Calculated properties

formula; space group; system; method; remark; result
Mg diffusion along the coincident-site Cu(111)/Si3N4(0001) heterointerface (β-Si3N4); -; domain-matched at 9:1 surface unit cells, 0° twist, Si3N4 carrying strains of -0.3% and -0.3%; PBEsol; "the same calculation in r2SCAN missed its lab check; an idealized interface; may depend on the cell's width"; energy of the Mg interstitial/interstitialcy relative to the lowest-energy Mg configuration there 0.33 eV
H-passivated In0.5Ga0.5P(001) 2×2 surface; -; "reaction Zn(C2H5)2(g) + H* → ZnC2H5* + C2H6(g) (exchange with a surface group; the molecule's C atom bonds to the surface group's H atom, and the rest of the molecule stays on the surface) at a surface P atom, one H per dimer, 1.28 nm² cell"; r²SCAN+rVV10; "not checked against measurements; one random arrangement of the alloy"; "activation energy Ea measured from the adsorbed state 0.73 eV; relative energy of the TS (separated reactants = 0) -0.04 eV; activation barrier for the reverse reaction, starting from the adsorbed products 1.42 eV; overall ΔE‡ including the desorption step (greatest rise from any state to any that follows it) 0.73 eV"
bare W(110); -; "surface W atom (bonded to H and 10 W; level with the adsorbate-free surface's top heavy atom) beside intact adsorbed Ta(NMe2)5, coverage 0.88 per nm²"; RPBE ΔSCF on r²SCAN+rVV10 geometries; "its lab check passed, but had no case like this; partly dissociated, with a bond stretched by over 18%; at best metastable, as a reacted form is lower"; "BE(W 4f7/2) relative to the Fermi edge with single-line experimental calibration 31.13 eV; W 4f7/2 CLS relative to the substrate component -0.26 eV"
4H-silicon carbide; -; pair made of an interstitial F atom and a P substitutional on Si (F_i–P_Si), 4H polytype, charge +1, spin 1/2, on the quasi-cubic site of Si, about C1 symmetry, nucleus: Si with 4 C at 1.83 to 1.88 Å, 1.83 Å from the atom with the most spin; PBEsol on HSE06 geometries; "this charge is never the stable one; the isotropic part lacks core polarization"; "isotropic hyperfine interaction with the ²⁹Si nucleus 22.0 MHz; b(²⁹Si) (A∥ = a + 2b) 0.29 MHz"
Ti2N; P42/mnm; S trapped at a vacancy of Ti, S next to 5 Ti and 4 N, including the vacancy's formation, S taken from H2S with release of H2, removed Ti referred to the pure element; RPBE on rescaled r²SCAN geometries; not checked against measurements; "heat of solution without zero-point correction 2.62 eV; zero-point-corrected dissolution energy (zero-point term from r²SCAN) 2.55 eV"
Si–O bond hydrolysis of Si(OH)F2-OH in water; -; in neat water with 3 additional explicit waters, associative route; PBE0-D3(BJ)/SMD//B3LYP-D4; "this method missed its lab check; the vibrations don't confirm a saddle"; "free energy of the Si–O bond-forming transition state TS1 relative to the isolated reactants at 25 °C 30.0 kJ/mol; G(TS4) − G(separated reactants) for Si-O cleavage at 25 °C 29.7 kJ/mol"
α-cristobalite SiO2(101) surface with 4.9 single silanol groups per nm²; -; "band of the Si-O stretch of OH bonded to Si (mixed with the bend of OH bonded to Si; motion of the slab's own bonds; the lower in wavenumber of 2 such; 2 modes per cell) at the reacting site after the step O-H* + HfCp2Me2 → O-Hf(C5H5)2Me* + CH4, 1.6 nm² supercell"; PBEsol; "not checked against measurements; the product may have lower forms"; infrared band strength per cell for out-of-plane polarisation 39 km/mol
β-Ga2O3; C2/m; Nb on Ga's site, octahedral Ga site, charge +1, 1 unpaired electron, no free-carrier scattering, averaged over directions; PBEsol (partly with r²SCAN force constants) + T-matrix and Boltzmann transport; "the same calculation in r2SCAN missed its lab check on dopants that give free carriers; the defect's scattering is probably a little low; leaves out scattering by the defect's spin or reorientation"; defect concentration for a 10% reduction in lattice thermal conductivity at 300 K 1.2e+20 per cm³
monoclinic zirconium oxide; -; La substitutional on Zr (La_Zr), net spin moment: 2 μB for charge +1, 1 μB for charge 0; HSE06; the same atoms are lower as another defect; "ΔQ in the one-dimensional configuration coordinate diagram (+1/0) 2.60 amu^½ Å; maximum atomic displacement between charge states +1 and 0 0.37 Å"
amorphous indium gallium oxide with an atomic In:Ga ratio of 1:1; -; Ga atom (bonded to 5 O at 1.88 to 2.27 Å), quenched structure 7, no defects; HSE06 on r²SCAN geometries; "such values missed their lab check; a learned potential made the glass"; C_Q(⁷¹Ga) -17.8 MHz
amorphous InGaZnO4 with 6.9 OH/nm²; -; "band of the rock of CH3 bonded to C (the 2nd highest in wavenumber of 3 such; 2 modes per cell) at the reacting site before the step O-SiH2(NHtBu)* + H2O → O-SiH2(OH)* + tBuNH2 (earlier: SiH2(NHtBu)2 binds at O-H and loses NHtBu as tBuNH2), 1.2 nm² supercell"; PBEsol; "not checked against measurements; one small patch, and a learned potential made the glass"; infrared band strength per cell for out-of-plane polarisation 1.5 km/mol
amorphous In-Ga-Zn oxide (In:Ga:Zn = 10:1:1); -; "O atom (bonded to 2 In and 1 Ga; 2.71 Å from the defect) at an O vacancy with one H 2.5 Å away (charge -1; as H on metal; the missing O was bonded to 3 In and 1 Ga; the metals nearest to the vacant site are Ga at 1.6 Å, In at 2.1 Å, In at 2.2 Å, In at 2.4 Å and In at 3.6 Å)"; r²SCAN; "such values missed their lab check; a learned potential made the glass; the structure isn't a minimum in HSE06; metals trap two of the electrons, and in HSE06 such forms are almost never as stable as charge +1"; "¹⁷O quadrupolar coupling constant C_Q 3.72 MHz; electric field gradient asymmetry parameter 0.58"
aluminum nitride (AlN); -; Cl substitutional on N (Cl_N), charge state +2; HSE06 (partly with r²SCAN force constants) + T-matrix; "not checked against measurements; the defect's scattering is probably a little low; a charged defect's resonance can depend on the cell's size"; f_res,min from the phonon scattering phase shifts, sharp or broad resonance 5.0 THz
non-crystalline La2O3; -; reaction La-O + H2O → La-OH + H-O of one molecule with one La-O bond, after reaction at a representative 2.34 Å La–O bond, attacked La with 7 O neighbours, leaving O with 4 La at 96°, 102°, 102° to the bond; r²SCAN+rVV10; "a learned potential made the glass; other bonds change too; the attacked bond doesn't fully break; the search may have missed a lower form"; "d(La–O) between the attacked and leaving atoms 2.51 Å; separation between the La under attack and the incoming molecule's O 2.72 Å; distance between the O of the molecule and the transferred H 1.45 Å; distance between the leaving-group oxygen and the transferring hydrogen 1.04 Å"
solid Gd(hmds)(C5Me5)2; -; molecular crystal, SG P-3, 6 f.u./primitive cell, hypothetical packing modeled on the La analog; rev-vdW-DF2; "this method missed its lab check on differences between like compounds; this functional's sublimation energies depend on the pseudopotentials"; "sublimation energy excluding zero-point and thermal contributions 148.1 kJ/mol; enthalpy of sublimation at 298 K, estimated as the static sublimation energy minus 2RT 143.2 kJ/mol; energy required to separate the crystal into isolated molecules frozen at their crystal geometry 157.2 kJ/mol; energy change on relaxing an isolated molecule from its crystal geometry -9.0 kJ/mol"
gaseous TaO; -; name: tantalum monoxide; G0W0@ωB97X-D3(BJ)//ωB97X-D3(BJ); not checked against measurements; "IE of occupied level 1, numbered from the top with degenerate levels merged 7.7 eV; IE of occupied level 2, numbered from the top with degenerate levels merged 8.2 eV; IE of occupied level 3, numbered from the top with degenerate levels merged 8.4 eV; IE of occupied level 4, numbered from the top with degenerate levels merged 12.7 eV; IE of occupied level 5, numbered from the top with degenerate levels merged 12.9 eV; IE of occupied level 6, numbered from the top with degenerate levels merged 27.7 eV"
As vacancy near the Al2O3/In0.5Ga0.5As(001) interface with As termination; -; 1.1 Å into the In0.5Ga0.5As from its upper (001) interface with Al2O3, arsenic-terminated (interface 1); TASK; "one site in one model; one charge is only metastable; the same calculation in HSE06 missed its lab check"; "ε(+3/+1) − E_VBM, In0.5Ga0.5As -0.18 eV; ε(+2/+1) − E_VBM, In0.5Ga0.5As -0.61 eV; ε(+1/0) − E_VBM, In0.5Ga0.5As 0.91 eV; ε(0/-1) − E_VBM, In0.5Ga0.5As 1.11 eV"
amorphous In-Ga oxide (In:Ga = 1:5); -; "O atom (neighbours Ga at 1.78 Å (which has 4 O), Ga at 1.79 Å (4 O); 3.26 Å from the defect) at an O vacancy (charge 0; the missing O was bonded to 1 In and 2 Ga; nearest metals Ga at 1.4 Å, In at 2.0 Å, Ga at 2.7 Å, Ga at 2.9 Å and Ga at 3.3 Å), 1 eV broadening, energy scale calibrated to ZnO's measured peak"; r²SCAN with a full core hole; "such values missed their lab check; a learned potential made the glass"; "photon energy at which the O K-edge absorption cross section first reaches 0.25 Mb 531.38 eV; O K-edge XAS centroid (528–548 eV) 538.61 eV; position of the 1st of 2 absorption peaks at the O K edge 534.8 eV; absorption peak position E_peak at the O K edge (peak 2 of 2) 541.8 eV"
beta-silicon nitride; P63/m; Ir substitutional on Si (Ir_Si), charge -1, spin 1, about Cs symmetry, nucleus: Si with 4 N at 1.66 to 1.76 Å, 2.98 Å from the atom with the most spin, mean of 2 alike; HSE06; "the ground state is unsure; the isotropic part lacks core polarization"; "weakest principal silicon-29 hyperfine coupling -6.51 MHz; ²⁹Si principal hyperfine coupling constant (intermediate in magnitude) -8.40 MHz; largest-magnitude principal value of the ²⁹Si hyperfine tensor -8.54 MHz"
aqueous-solution reaction SiF3(Si(GeH3)3) + H2O2 ⇌ SiF3(OSi(GeH3)3) + H2O, read left to right; -; un-ionized molecules at 1 M in pure water, without explicit solvation; ωB97M-V/SMD//B3LYP-D4; checked against only a few measurements; "free energy of reaction ΔGr (T = 25 °C) -499.3 kJ/mol; ΔrE (electronic) -514.4 kJ/mol"
amorphous gallium zinc oxide with an atomic Ga:Zn ratio of 1:1; -; "O atom (bonded to 1 Ga and 3 Zn; to 1 Ga and 2 Zn without the defect; 3.10 Å from the defect) at interstitial H (charge -1; as H on metal; nearest metals Zn at 1.6 Å, Zn at 1.7 Å, Ga at 2.8 Å, Ga at 3.3 Å and Zn at 3.4 Å)"; HSE06 on r²SCAN geometries; "such values missed their lab check; a learned potential made the glass; usually not the lowest form at this charge; includes a lasting rearrangement of the glass; the sign means little, as η is near 1"; ¹⁷O quadrupolar coupling constant C_Q -2.50 MHz
Ge(111), with one Br on each top Ge atom; -; etch step (*Ge)3GeBr + H(g) → (*Ge)2GeHBr + *Ge• (H• breaking the Ge-Ge back bond), 1.25 nm² cell; HSE06-D3(BJ)//r²SCAN+rVV10; "this method missed its lab check on barriers; a lower path may exist; for an etchant aimed at that atom, though a free one may go elsewhere; its electronic state is in doubt; semilocal DFT tends to lower or remove radicals' barriers; the saddle may be that of another motion"; reverse barrier 0.76 eV
ClF3(ads) on clean Ti(0001); -; coverage 0.84 per nm², reacted: split into Cl (on Ti) and 3 × F (on Ti), 3 Cl-F bonds opened; r²SCAN+rVV10; "this method missed its lab check; the slab's magnetism is unchecked; the slab's magnetism is probably much exaggerated"; reactive adsorption energy relative to the gas-phase molecule (negative = exothermic) -18.81 eV
cubic Y2O3; Ia-3; Ca on Y's site next to Zr on Y's site, charge +1, spin 1/2, on the Y site with 6 O at a mean 2.28 Å and the Y site with 6 O at a mean 2.28 Å, about C1 symmetry, nucleus: Zr with 6 O at 2.07 to 2.22 Å, part of the defect, 5.59 Å from the atom with the most spin; HSE06; the isotropic part lacks core polarization; b(⁹¹Zr) (axial hf coupling, A∥ = a + 2b) -0.03 MHz